Mn₃Co₃Ni₂N₂ (space group Pmmm, no. 47)
functional: optB88-vdW
remark: doubtful: it includes the strain energy of another functional's geometry
E_form: -0.12 eV/atom

InGaBSb3 (space group P3m1)
functional: RPBE
E_form: 0.21 eV/atom

GeSiO₄ (space group R-3m, no. 166)
functional: DFT (PBE)
E_form: -2.14 eV/atom

silver indium selenide (space group P4/mmm, no. 123)
functional: DFT (PBE)
E_form: -0.28 eV/atom
expt.: AgInSe2 (I-42d): formation enthalpy -241.8 kJ/mol

InScAl₂N₄ (space group Cm, no. 8)
functional: PET-OMAD-S (machine-learned potential)
E_form: -1.09 eV/atom

W₂Ta₂Si₃Ge (space group Pmm2, no. 25)
functional: MS2
E_form: -0.03 eV/atom

hafnium monosilicide (space group Cmmm, no. 65)
functional: TPSS
E_form: -0.51 eV/atom
expt.: HfSi (Pnma): formation enthalpy -142 kJ/mol (298 K)

BaPbZrNbO₆ (space group Pmmm, no. 47)
functional: MACE-MPA-0 (machine-learned potential)
E_form: -2.72 eV/atom

Na₂PbPBr (space group Cmmm, no. 65)
functional: PW91
remark: doubtful: it includes the strain energy of another functional's geometry
E_form: -0.50 eV/atom

YAgOS (space group P3m1)
functional: DFT (PBEsol)
E_form: -1.49 eV/atom

K₂YCuI₆ (space group Fm-3m, no. 225)
functional: PET-OMat-S (machine-learned potential)
E_form: -1.21 eV/atom

GeSiCSn (space group Pmm2)
functional: revTPSS
remark: doubtful: it includes the strain energy of another functional's geometry
E_form: 0.35 eV/atom